Computed values

one Cr atom on free-standing single-layer 1H-MoS$_{2}$ with a lone substitutional Nb on one Mo position, relaxed adsorbed position, 81 atoms per periodic cell of the sheet by HSE06+rVV10 on r²SCAN+rVV10 geometries => highest filled level relative to the vacuum (on the atom's side) -5.73 eV, lowest empty level relative to the vacuum (on the atom's side) -3.83 eV
Pd adatom on free-standing 1H-phase MoS$_{2}$ monolayer under 6% biaxial tension with a top-face and a bottom-face S vacancy placed as close as possible, relaxed adsorbed position, 79 atoms per periodic cell of the sheet by r²SCAN+rVV10 => highest filled level relative to the vacuum (on the atom's side) -5.69 eV, lowest empty level relative to the vacuum (on the atom's side) -5.43 eV
one Ag atom on free-standing monolayer h-BN with a six-atom hole (one ring), where it lands, in a periodic sheet of 66 atoms by r²SCAN+rVV10 => highest filled level relative to the vacuum (on the atom's side) -3.72 eV, lowest empty level relative to the vacuum (on the atom's side) -3.01 eV
Ni adatom on free-standing 1L 1H-WSe$_{2}$ with one V_W point defect, landing site when arriving from above, periodic 80-atom sheet by r²SCAN+rVV10 => highest filled level relative to the vacuum (on the atom's side) -5.02 eV, lowest empty level relative to the vacuum (on the atom's side) -4.47 eV
Au adatom on free-standing 1H-phase MoS$_{2}$ monolayer under 2% biaxial tension with a top-face and a bottom-face S vacancy placed as close as possible, relaxed adsorbed position, 79 atoms per periodic cell of the sheet by HSE06+rVV10 on r²SCAN+rVV10 geometries => highest filled level relative to the vacuum (on the atom's side) -5.74 eV, lowest empty level relative to the vacuum (on the atom's side) -4.61 eV
single Y atom on free-standing monolayer 1H-WS$_{2}$ with a V_WS3 vacancy complex (one W and three neighbouring S, cut from the upper face), landing site when arriving from above, periodic 77-atom sheet by HSE06+rVV10 on r²SCAN+rVV10 geometries => highest filled level relative to the vacuum (on the atom's side) -5.60 eV, lowest empty level relative to the vacuum (on the atom's side) -4.93 eV
free-standing monolayer 1T-HfSe2 with one Se vacancy in the upper face, 47-atom supercell of the sheet by HSE06+rVV10 on r²SCAN+rVV10 geometries => highest filled level relative to the vacuum (upper face) -5.04 eV, lowest empty level relative to the vacuum (upper face) -4.71 eV
Al adatom on free-standing 1H-phase MoS$_{2}$ monolayer under 6% biaxial tension with a top-face and a bottom-face S vacancy placed as close as possible, relaxed adsorbed position, 79 atoms per periodic cell of the sheet by r²SCAN+rVV10 => highest filled level relative to the vacuum (on the atom's side) -5.69 eV, lowest empty level relative to the vacuum (on the atom's side) -5.44 eV
W adatom on a free-standing 1H-WS$_{2}$ monolayer containing a single top-layer S vacancy, landing site when arriving from above, periodic 80-atom sheet by HSE06+rVV10 on r²SCAN+rVV10 geometries => highest filled level relative to the vacuum (on the atom's side) -5.33 eV, lowest empty level relative to the vacuum (on the atom's side) -3.94 eV
single Mn atom on freestanding pristine monolayer 1H-WSe$_{2}$, relaxed adsorbed position, 81 atoms per periodic cell of the sheet by r²SCAN+rVV10 => highest filled level relative to the vacuum (on the atom's side) -3.72 eV, lowest empty level relative to the vacuum (on the atom's side) -3.57 eV
isolated Y atom on free-standing monolayer h-BN with a tetravacancy (one N and its 3 neighbours removed) whose 6 rim sites are occupied by O, relaxed adsorbed position, 68 atoms per periodic cell of the sheet by r²SCAN+rVV10 => highest filled level relative to the vacuum (on the atom's side) -2.29 eV, lowest empty level relative to the vacuum (on the atom's side) -1.42 eV
single bismuth adatom on suspended monolayer ZrS$_{2}$ (1T polytype) without defects, relaxed adsorbed position, 48 atoms per periodic cell of the sheet by r²SCAN+rVV10 (remark: the spin state depends on the k-mesh) => highest filled level relative to the vacuum (on the atom's side) -4.77 eV, lowest empty level relative to the vacuum (on the atom's side) -4.68 eV
one Co atom on free-standing pristine monolayer 1H-WSe$_{2}$, at 4% biaxial tension, relaxed adsorbed position, 81 atoms per periodic cell of the sheet by HSE06+rVV10 on r²SCAN+rVV10 geometries => highest filled level relative to the vacuum (on the atom's side) -4.26 eV, lowest empty level relative to the vacuum (on the atom's side) -3.98 eV
one Ta atom on free-standing pristine monolayer 1T-PtSe2, where it lands, in a periodic sheet of 48 atoms by HSE06+rVV10 on r²SCAN+rVV10 geometries (remark: the spin state depends on the k-mesh) => highest filled level relative to the vacuum (on the atom's side) -5.12 eV, lowest empty level relative to the vacuum (on the atom's side) -4.49 eV
one Fe adatom on free-standing monolayer 1H-MoS$_{2}$ with a 21.8° pentagon-heptagon tilt boundary containing S-S bonds, relaxed adsorbed position, 120 atoms per periodic cell of the sheet by HSE06+rVV10 on r²SCAN+rVV10 geometries (remark: the cell has a second, opposite boundary) => highest filled level relative to the vacuum (on the atom's side) -5.79 eV, lowest empty level relative to the vacuum (on the atom's side) -5.41 eV
single Au atom on free-standing monolayer 1H-WSe$_{2}$ with a V_WSe3 vacancy complex (one W and three neighbouring Se, cut from the upper face), landing site when arriving from above, periodic 77-atom sheet by r²SCAN+rVV10 => highest filled level relative to the vacuum (on the atom's side) -4.98 eV, lowest empty level relative to the vacuum (on the atom's side) -4.65 eV
one Mn atom on free-standing pristine monolayer 1H-MoSe2, where it lands, in a periodic sheet of 81 atoms by r²SCAN+rVV10 => highest filled level relative to the vacuum (on the atom's side) -4.03 eV, lowest empty level relative to the vacuum (on the atom's side) -3.88 eV
free-standing pristine monolayer 1H-MoTe2 by r²SCAN+rVV10 => highest filled level relative to the vacuum -5.07 eV, lowest empty level relative to the vacuum -3.90 eV
one Pt atom on free-standing monolayer 1H-WSe2 with a vacancy of one W and all its six Se neighbours, where it lands, in a periodic sheet of 74 atoms by HSE06+rVV10 on r²SCAN+rVV10 geometries => highest filled level relative to the vacuum (on the atom's side) -5.55 eV, lowest empty level relative to the vacuum (on the atom's side) -4.70 eV
Ti adatom on a free-standing 1H-WSe$_{2}$ monolayer containing a single top-layer Se vacancy, landing site when arriving from above, periodic 80-atom sheet by HSE06+rVV10 on r²SCAN+rVV10 geometries => highest filled level relative to the vacuum (on the atom's side) -5.24 eV, lowest empty level relative to the vacuum (on the atom's side) -3.32 eV
single V atom on defective monolayer h-BN (free-standing, single N vacancy), landing site when arriving from above, periodic 71-atom sheet by r²SCAN+rVV10 => highest filled level relative to the vacuum (on the atom's side) -3.69 eV, lowest empty level relative to the vacuum (on the atom's side) -2.23 eV
Mo adatom on free-standing 1T-phase PtSe$_{2}$ monolayer with a single Pt monovacancy, landing site when arriving from above, periodic 47-atom sheet by r²SCAN+rVV10 => highest filled level relative to the vacuum (on the atom's side) -4.94 eV, lowest empty level relative to the vacuum (on the atom's side) -4.46 eV
K/1H-MoS$_{2}$ free-standing monolayer with two adjacent top-face S monovacancies (one K atom), landing site when arriving from above, periodic 79-atom sheet by HSE06+rVV10 on r²SCAN+rVV10 geometries => highest filled level relative to the vacuum (on the atom's side) -5.02 eV, lowest empty level relative to the vacuum (on the atom's side) -4.05 eV
Pd adatom on free-standing 1L 1H-WSe$_{2}$ with one V_W point defect, landing site when arriving from above, periodic 80-atom sheet by HSE06+rVV10 on r²SCAN+rVV10 geometries => highest filled level relative to the vacuum (on the atom's side) -5.21 eV, lowest empty level relative to the vacuum (on the atom's side) -4.22 eV
one Ta atom on a free-standing 1H-MoSe$_{2}$ monolayer with a top-bottom Se vacancy pair at the closest possible separation, relaxed adsorbed position, 79 atoms per periodic cell of the sheet by r²SCAN+rVV10 => highest filled level relative to the vacuum (on the atom's side) -4.80 eV, lowest empty level relative to the vacuum (on the atom's side) -4.18 eV
one Ti atom on free-standing monolayer h-BN with a single B vacancy whose 3 rim atoms are replaced by O, where it lands, in a periodic sheet of 71 atoms by HSE06+rVV10 on r²SCAN+rVV10 geometries => highest filled level relative to the vacuum (on the atom's side) -3.47 eV, lowest empty level relative to the vacuum (on the atom's side) -1.61 eV
single Sb atom on freestanding pristine monolayer 1H-MoTe$_{2}$, relaxed adsorbed position, 63 atoms per periodic cell of the sheet by r²SCAN+rVV10 => highest filled level relative to the vacuum (on the atom's side) -4.59 eV, lowest empty level relative to the vacuum (on the atom's side) -4.13 eV
one Ru atom on free-standing pristine monolayer 1H-WSe$_{2}$, at 2% biaxial tension, relaxed adsorbed position, 81 atoms per periodic cell of the sheet by HSE06+rVV10 on r²SCAN+rVV10 geometries => highest filled level relative to the vacuum (on the atom's side) -5.05 eV, lowest empty level relative to the vacuum (on the atom's side) -3.69 eV
1T-SnS$_{2}$ monolayer, free-standing, with one top-side S point vacancy and one Zn atom, landing site when arriving from above, periodic 47-atom sheet by HSE06+rVV10 on r²SCAN+rVV10 geometries => highest filled level relative to the vacuum (on the atom's side) -5.92 eV, lowest empty level relative to the vacuum (on the atom's side) -4.78 eV
Cu/1H-WSe$_{2}$ free-standing monolayer with two adjacent top-face Se monovacancies (one Cu atom), landing site when arriving from above, periodic 79-atom sheet by r²SCAN+rVV10 => highest filled level relative to the vacuum (on the atom's side) -4.66 eV, lowest empty level relative to the vacuum (on the atom's side) -4.22 eV
single platinum adatom on suspended monolayer ZrS$_{2}$ (1T polytype) without defects, relaxed adsorbed position, 48 atoms per periodic cell of the sheet by HSE06+rVV10 on r²SCAN+rVV10 geometries => highest filled level relative to the vacuum (on the atom's side) -6.68 eV, lowest empty level relative to the vacuum (on the atom's side) -5.03 eV
single zirconium adatom on suspended monolayer ZrS$_{2}$ (1T polytype) without defects, relaxed adsorbed position, 48 atoms per periodic cell of the sheet by r²SCAN+rVV10 => highest filled level relative to the vacuum (on the atom's side) -4.92 eV, lowest empty level relative to the vacuum (on the atom's side) -4.63 eV